Simulation summary

At the HSE06 level, the vacancy–P complex (Va_O–P_Si) in α-quartz O₂Si (P3₂21, no. 154) (remark: the host may rearrange around P_Si–v_O(+2)) shows a magnetic moment (q = +2) of 1 Bohr magnetons.
At the r²SCAN with HSE06 band edges level, a substitutional F impurity at the O site in GaO₆Sr₂Ta (I4/m, no. 87) (Wyck. 8h, x/a = 0.22, y/b = 0.28, z/c = 0) (remark: further charges may be stable) shows a ZPL position for hole capture by a center of charge 0 of 4.66 eV, a lattice reorganization energy λ (h⁺ capture, initial q = 0) of 1.10 eV, an avg. phonon energy (h⁺ capture at q = 0) of 80 meV, a lower limit of the Huang-Rhys parameter for hole capture at q = 0 of 13.7, a classical barrier ΔE_b for non-radiative hole capture in the 0 charge state of 2.88 eV and a photoluminescence peak energy for radiative recombination of a valence-band hole with the defect in charge state 0 of 3.56 eV.
According to HSE06, the CLa₂N₂O₂ (0001) surface (P-3m1, no. 164) (O-terminated, with La beneath, from the bulk band edges) has an E_vac − E_VBM of 6.0 eV.
According to r²SCAN+U, the (001) surface of BaV3O8 (P21/m) (ending in O over Ba) has an E_SS − E_V (filled surface states) of 0.14 eV and a scalar surface stress ½ Tr f (positive if tensile) of 0.0 N/m.
At the r2SCAN level, the AsF₆K (10-11) surface (R-3, no. 148) (terminated by half a plane of K, with F beneath) shows a scalar surface stress ½ Tr f (positive if tensile) of -0.3 N/m.
At the r²SCAN with HSE06 band edges level, Ta on Rh's site in Sr2RhTaO6 (I4/m) (in the growth that favours it most) (remark: further charges may be stable) shows a defect formation energy with E_F halfway between the VBM and CBM of 0.40 eV.
According to r²SCAN+rVV10, the GeSnSr₂Te₄ (10-1) surface (P2/m, no. 10) (SrGeTe₂-terminated, with Te beneath, from the bulk band edges) has an E_vac − E_VBM of 4.4 eV.
According to r²SCAN+rVV10 with HSE06 band edges, a substitutional Al impurity at the Sn site in 1T-Se₂Sn (P-3m1, no. 164) has an unpaired electron count at charge +1 of 0.00, an unpaired electron count at charge 0 of 1 and an unpaired electron count at charge -1 of 0.00.